DFT results

| Formula | System | Theory | Remark | Result |
|---|---|---|---|---|
| hydroxylated monoclinic ZrO2(-111), with 4.5 bridging OH per nm² | O atom (in C9H17N2O3Zr; bonded to 2 O) of the adsorbed product of the step O-Zr(C5H5)(NMe2)2* + O3 → O-Zr(NMe2)2(C5H5O3)* (earlier: ZrCp(NMe2)3 binds at O-H and loses NMe2 as HNMe2), coverage 0.75 per nm² | PBEsol ΔSCF on r²SCAN+rVV10 geometries | its lab check passed, but had no case like this; the product may have lower forms; less sure, as electrons probably drifted into a level that the hole pulls down | O 1s core-level binding energy (CLBE, from the surface's pre-adsorption vacuum level, aligned to one measured peak) 539.21 eV; O 1s binding energy shift relative to the substrate peak 4.38 eV |
| hydroxylated m-HfO2(001) slab with 7.6 bridge-bonded OH per nm² of surface | surface O atom (bonded to 2 Hf, and to Mo of the adsorbate; 0.9 Å below the adsorbate-free surface's top heavy atom) beside the adsorbed product of the step O-H* + MoO2Cl2 → O-MoO2Cl* + HCl, 0.95 nm⁻² coverage | r²SCAN ΔSCF on r²SCAN+rVV10 geometries | its lab check passed, but had no case like this; the product may have lower forms | O 1s core-level binding energy (CLBE, from the surface's pre-adsorption vacuum level, aligned to one measured peak) 534.73 eV; O 1s binding energy shift relative to the substrate peak -0.57 eV; initial-state contribution to the O 1s core-level shift relative to the substrate peak -0.54 eV; final-state component of the O 1s CLS (referenced to the substrate line) -0.03 eV |
| Ru(0001), with a quarter layer of O in hcp hollows (2×2) | O atom (bonded to C, and to Ru of the surface; accepting an H bond from O) of intact adsorbed acetylacetone (enol), coverage 0.99 per nm² | PBEsol ΔSCF on r²SCAN+rVV10 geometries | its lab check passed, but had no case like this | O 1s core-level binding energy relative to EF (calibrated against one experimental peak) 531.58 eV |
| clean RuAl(110) surface | O atom (in O3Ru; bonded to Ru, and to 2 Al and Ru of the surface) of reacted RuO4 (split into O2Ru (on Al and Ru) and 2 × O (on Al and Ru)), 1.00 nm⁻² coverage | r²SCAN ΔSCF on r²SCAN+rVV10 geometries | its lab check passed, but had no case like this; other products may be lower | O 1s core-level binding energy relative to EF (calibrated against one experimental peak) 529.89 eV |
| a-SiO2 with OH coverage of 4.1 nm⁻² | surface O atom (bonded to H and Si, and to Al of the adsorbate; donating an H bond to O; 0.1 Å below the adsorbate-free surface's top heavy atom) beside intact adsorbed AlMe2Cl, 0.69 nm⁻² coverage | HSE06 ΔSCF on r²SCAN+rVV10 geometries | its lab check passed, but had no case like this; one small patch, and a learned potential made the glass; the surface is metastable, as it has a lower form | O 1s core-level binding energy (CLBE, from the surface's pre-adsorption vacuum level, aligned to one measured peak) 538.96 eV; O 1s binding energy shift relative to the substrate peak 0.79 eV |
| pristine α-Al2O3(0001) | surface O atom (bonded to 2 Al, and to Si of the adsorbate; 0.1 Å above the adsorbate-free surface's top heavy atom; one of 3 alike) beside reacted SiBr4 (split into Br3Si (on Al and O) and Br (on Al)), 0.73 nm⁻² coverage | PBEsol ΔSCF on r²SCAN+rVV10 geometries | its lab check passed, but had no case like this; other products may be lower | O 1s core-level binding energy (CLBE, from the surface's pre-adsorption vacuum level, aligned to one measured peak) 536.89 eV; O 1s binding energy shift relative to the substrate peak 1.43 eV |
| gaseous trifluoroacetic acid (CF3COOH) | O atom (bonded to C), molecule in vacuo | PBEsol ΔSCF on r²SCAN+rVV10 geometries | - | O 1s ionization potential (IP, relative to vacuum, aligned to one experimental line) 539.48 eV; EB(O 1s) − EB(O 1s of O bonded to 2 H in gas-phase H2O) -0.42 eV |
| bare TiN(100) | O atom (in C2F3O2; bonded to C, and to Ti of the surface; one of 2 alike) of reacted CF3COOH (split into C2F3O2 (on Ti) and H (on N)), coverage 0.86 per nm² | RPBE ΔSCF on r²SCAN+rVV10 geometries | its lab check passed, but had no case like this; other products may be lower | O 1s core-level binding energy relative to EF (calibrated against one experimental peak) 532.13 eV |
| bare AlN(10-10) | O atom (bonded to C, and to Al of the surface) of intact adsorbed acetic acid, coverage 1.08 per nm² | HSE06 ΔSCF on r²SCAN+rVV10 geometries | its lab check passed, but had no case like this; at best metastable, as a reacted form is lower | O 1s core-level binding energy (CLBE, from the surface's pre-adsorption vacuum level, aligned to one measured peak) 535.20 eV |
| clean MgO(100) surface | surface O atom (bonded to 4 Mg, and to Si of the adsorbate; 0.5 Å above the adsorbate-free surface's top heavy atom) beside intact adsorbed SiCl4, 0.71 nm⁻² coverage | HSE06 ΔSCF on r²SCAN+rVV10 geometries | its lab check passed, but had no case like this; a bond of the surface opens | O 1s core-level binding energy (CLBE, from the surface's pre-adsorption vacuum level, aligned to one measured peak) 535.93 eV; O 1s binding energy shift relative to the substrate peak 2.24 eV |
| (2×2)-O_fcc/Ir(111) at θ_O = 0.25 | surface O atom (bonded to Ir, and to C of the adsorbate; 0.9 Å above the adsorbate-free surface's top heavy atom) beside intact adsorbed CF, 0.98 nm⁻² coverage | r²SCAN ΔSCF on r²SCAN+rVV10 geometries | its lab check passed, but had no case like this; at best metastable, as a reacted form is lower; a bond of the surface opens | O 1s core-level binding energy relative to EF (calibrated against one experimental peak) 531.01 eV |
| TiN(001)/a-HfO2/a-SiO2/TiN(001) with 1.7 nm⁻² of excess O | O atom (bonded to 2 Si at 1.63 to 1.65 Å with an angle of 125°; 3.9 Å into the amorphous SiO2 from the electrode's outer plane) in a stack | LAK ΔSCF on r²SCAN geometries | atoms' shifts narrowly missed their lab check; one small model of the interface; the oxide's binding energies are probably too high | O 1s core-level binding energy referenced to EF and calibrated against one experimental peak 532.29 eV |
| pristine am-InGaZnO4 surface | surface O atom (bonded to Ga, and to Si of the adsorbate; 0.3 Å above the adsorbate-free surface's top heavy atom) beside reacted SiH(NMe2)3 (split into C6H18N3Si (on O and Zn) and H (on Ga)), 0.86 nm⁻² coverage | PBEsol ΔSCF on r²SCAN+rVV10 geometries | its lab check passed, but had no case like this; one small patch, and a learned potential made the glass; other products may be lower | O 1s core-level binding energy (CLBE, from the surface's pre-adsorption vacuum level, aligned to one measured peak) 536.94 eV; O 1s binding energy shift relative to the substrate peak 0.85 eV |
| hydroxylated hexagonal La2O3(0001), with 10.0 OH per nm² | surface O atom (bonded to H and 2 La; accepting an H bond from O; level with the surface's top heavy atom) | r²SCAN ΔSCF on r²SCAN+rVV10 geometries | its lab check passed, but had no case like this; one of several forms of this termination; the surface is metastable, as it has a lower form; a little less sure, as it converged slowly | O 1s ionization potential (IP, relative to vacuum, aligned to one experimental line) 534.17 eV |
| hydroxyl-terminated wurtzite ZnO(0001) with bridging OH at a surface density of 5.6 nm⁻² | O atom (bonded to H and C, and to Zn of the surface; donating an H bond to O) of intact adsorbed acetic acid, 0.92 nm⁻² coverage | HSE06 ΔSCF on r²SCAN+rVV10 geometries | the slab has an unscreened polarization field; the slab's own field lowers the top's lines by roughly 0.2 eV against the substrate's; at best metastable, as a reacted form is lower; a bond of the surface opens | O 1s core-level binding energy (CLBE, from the surface's pre-adsorption vacuum level, aligned to one measured peak) 535.39 eV; O 1s binding energy shift relative to the substrate peak 2.28 eV |
| bare Mo(110) | O atom (bonded to 3 Mo of the surface) of the adsorbed product of the step OH* → O* + H* (earlier: OH is adsorbed alone), coverage 0.89 per nm² | RPBE ΔSCF on r²SCAN+rVV10 geometries | the product may have lower forms | O 1s core-level binding energy relative to EF (calibrated against one experimental peak) 530.34 eV |
| fluorinated bixbyite Y2O3(111) at a coverage of 9.3 F atoms nm⁻² | surface O atom (bonded to 3 Y; 0.3 Å below the surface's top heavy atom) | r²SCAN ΔSCF on r²SCAN+rVV10 geometries | its lab check passed, but had no case like this; one of several forms of this termination | O 1s ionization potential (IP, relative to vacuum, aligned to one experimental line) 533.75 eV; O 1s binding energy shift relative to the substrate peak -0.10 eV; initial-state contribution to the O 1s core-level shift relative to the substrate peak -0.22 eV; final-state component of the O 1s CLS (referenced to the substrate line) 0.12 eV |
| hydroxylated anatase TiO2(001), with 4.7 terminal OH per nm² | O atom (in Cl2HOTi; bonded to H and Ti, and to Ti of the surface) of the adsorbed product of the step O-TiCl3* + H2O → O-TiCl2(OH)* + HCl (earlier: TiCl4 binds at O-H and loses Cl as HCl), coverage 0.78 per nm² | r²SCAN ΔSCF on r²SCAN+rVV10 geometries | its lab check passed, but had no case like this; the real surface's full reconstruction is left out; the product may have lower forms | O 1s core-level binding energy (CLBE, from the surface's pre-adsorption vacuum level, aligned to one measured peak) 537.61 eV; O 1s binding energy shift relative to the substrate peak 1.96 eV; initial-state contribution to the O 1s core-level shift relative to the substrate peak 0.60 eV; final-state component of the O 1s CLS (referenced to the substrate line) 1.36 eV |
| metal–insulator–metal stack of o-Hf0.5Zr0.5O2 with W(001) as both electrodes | O atom (bonded to 1 Hf at 1.94 Å and 1 Zr at 2.11 Å with an angle of 152°; 4.1 Å into the orthorhombic Hf0.5Zr0.5O2 from the electrode's outer plane that the polarization points away from) in a stack | PBEsol ΔSCF on r²SCAN geometries | atoms' shifts narrowly missed their lab check; one small model of the interface; the oxide's binding energies are probably too high | O 1s core-level binding energy referenced to EF and calibrated against one experimental peak 529.99 eV |
| amorphous HfO2 between TiN(001) electrodes with 5.2 more O per nm² | O atom (bonded to 4 Hf at 2.19 to 2.32 Å; 3.4 Å from the defect's centre; 4.9 Å into the amorphous HfO2 from the electrode's outer plane) at N on O's site (2.1 Å into the amorphous HfO2 from the electrode's outer plane) in a stack | LAK ΔSCF on r²SCAN geometries | atoms' shifts narrowly missed their lab check; one small model of the interface; the stack has a lower, rebuilt form; the oxide's binding energies are probably too high | O 1s core-level binding energy referenced to EF and calibrated against one experimental peak 530.04 eV |
| bare (110)-oriented tantalum surface | O atom (in CO; bonded to C, and to 3 Ta of the surface) of the adsorbed product of the step Ru(dmbd)(CO)3 → Ru(dmbd)(CO)2* + CO* (dmbd = 2,3-dimethylbutadiene), 0.81 nm⁻² coverage | r²SCAN ΔSCF on r²SCAN+rVV10 geometries | its lab check passed, but had no case like this; the product may have lower forms | O 1s core-level binding energy relative to EF (calibrated against one experimental peak) 532.27 eV |
| pristine NiSi(010) in the Pnma setting with b as the smallest lattice parameter | O atom (bonded to C, and to Si of the surface; accepting an H bond from O) of intact adsorbed hexafluoroacetylacetone (enol), 0.89 nm⁻² coverage | PBEsol ΔSCF on r²SCAN+rVV10 geometries | its lab check passed, but had no case like this; the thin slab distorts; the surface is metastable, as it has a lower form | O 1s core-level binding energy relative to EF (calibrated against one experimental peak) 532.42 eV |